First-principles data

1. CaAsH (space group R3m): MACE-MPA-0 (machine-learned potential) second-order elastic constant C$_{44}$ 26.70 GPa, max. Γ phonon freq. (computed cell) 1972 cm⁻¹, ν$_{VRH}$ 0.327, longitudinal sound speed in the polycrystalline material 4.287 km s⁻¹, v$_t$ (polycrystal) 2.175 km s⁻¹, elastic-constant Debye temperature T$_D$ 268.7 K
2. HgRu$_2$P (mercury ruthenium phosphide) (space group Cmcm): r²SCAN formation energy per atom -0.19 eV atom⁻¹
3. Heusler MnCo$_2$Sn: r²SCAN computed energy gap 0.00 eV
4. TiNbIr$_2$SiGe (space group P3m1), periodic 1/1 multilayer: PET-OMat-S (machine-learned potential) bulk modulus 210 GPa
5. Ti$_2$Ni$_3$CuGa$_2$ intermetallic (space group P3m1): r²SCAN DOS within ~0.4 eV of E$_F$ 0.530 states/eV per atom
6. MgZnO$_2$ (magnesium zinc oxide) (space group P4/mmm), periodic 3/3 multilayer: rigid-ion Morse (force field) G$_{Hill}$ 106.5 GPa, E$_{Hill}$ 266.5 GPa, ν$_{VRH}$ 0.251, longitudinal sound speed in the polycrystalline material 7.673 km s⁻¹, v$_t$ (polycrystal) 4.427 km s⁻¹, elastic-constant Debye temperature T$_D$ 696.0 K
7. L12 Ni$_3$Ge: r²SCAN DOS within ~0.4 eV of E$_F$ 0.648 states/eV per atom
8. Nb$_2$V$_2$PdIn intermetallic (space group Cmm2), periodic 2/2 multilayer: PET-OMAD-S (machine-learned potential) formation energy per atom -0.11 eV atom⁻¹
9. MoWB (molybdenum tungsten boride) (space group P4/nbm), periodic 2/2 multilayer: PBEsol bulk modulus 329 GPa
10. CdHgSe$_2$ (cadmium mercury selenide) (space group R-3m): r²SCAN atomic volume 23.4 A^3/atom
11. Ca4Cu3Ag3Ga2 (space group R-3m), 1 + 1 superlattice: OFR2 DOS within ~0.4 eV of E$_F$ 0.491 states/eV per atom
12. CsAuSeS (space group Pmc2$_1$), periodic 2/2 multilayer: MACE-MPA-0 (machine-learned potential) elastic-constant Debye temperature T$_D$ 131.6 K